## gaseous MnCp(CO)2(PH3)⁺, doublet, cation of: dicarbonyl(cyclopentadienyl)(phosphine)manganese
ωB97X-D3(BJ) results
∠(C–Mn–P)_max: 95 °
Cg–Mn–P angle (Cg = Cp ring centroid): 125 °